DFT results

Within r²SCAN, CsRbCd<sub>2</sub>P<sub>2</sub> (cesium rubidium cadmium phosphide) (P4mm) (remark: without LO-TO splitting) is found to have a highest zone-center phonon of 246 cm⁻¹.
the Ta-Nb-Rh compound Ta<sub>3</sub>Nb<sub>2</sub>Rh (P4/mmm) was studied in r²SCAN+SOC, where its density of states within about 0.2 eV of the Fermi level equals 0.797 states/eV per atom.
C54 titanium disilicide (Fddd) ((100) in-plane biaxial strain of -1.6%) was studied in GGA-PBEsol, where its phonon-limited resistivity at 300 K equals 10 μΩ cm. When TiSi2 (Fddd) is measured, the resistivity is 17 μΩ cm (silicide on bulk Si).
Within HSE, LaNiAl<sub>4</sub>Ge<sub>2</sub> (lanthanum nickel aluminum germanide) (R-3m) ((0001) in-plane biaxial strain of +2%) is found to have a calculated band gap of 0.0 eV.
Within PET-OMat-S (machine-learned potential), SrLiAs (P63/mmc) (remark: without LO-TO splitting) is found to have a highest zone-center phonon of 376 cm⁻¹.
cadmium germanium phosphide chalcopyrite ((110) in-plane biaxial strain of -3%) was studied in rMGGAC, where its calculated smallest direct gap equals 1.549 eV. Experimentally, unstrained CdGeP2 (chalcopyrite, I-42d) has a band gap of 1.72 eV.
K<sub>5</sub>AuSb<sub>2</sub> (potassium gold antimonide) (R-3m) was studied in GGA-PBEsol (remark: without LO-TO splitting), where its highest zone-center phonon equals 171 cm⁻¹.
Within r²SCAN, V2AuCu (P4mm) is found to have a lattice constant a of 3.116 Å, a lattice constant c of 5.732 Å, a density of 10.81 g/cm³ and a mean distance to the nearest neighbour of 2.581 Å.
the Cu-Au-Ag compound Cu<sub>2</sub>Au<sub>2</sub>Ag (C2/c) ((001) in-plane biaxial strain of -0.75%) was studied in EAM (force field), where its energy relative to the unstrained cell equals 1.188 meV/atom and its mean in-plane stress, positive in tension equals -1.698 GPa.
Al<sub>2</sub>ZrN<sub>2</sub> (aluminum zirconium nitride) (C2/m) was studied in r²SCAN+D3(BJ), where its volume equals 11 Å³ per atom.
BaMg5P4 (P-3m1) (+2.25% uniaxial strain along [1-100], other dimensions held) was studied in vdW-DF2, where its calculated smallest direct gap equals 1.434 eV.
Ga<sub>3</sub>AlN<sub>3</sub>As (Cm) was studied in r²SCAN, where its density of states within about 0.4 eV of the Fermi level equals 0.052 states/eV per atom, its highest zone-centre vibration of the computed cell equals 603.2 cm⁻¹ and its energy of mixing from Ga4N3As and Al4N3As in the Cm structure equals -5.819 meV/atom.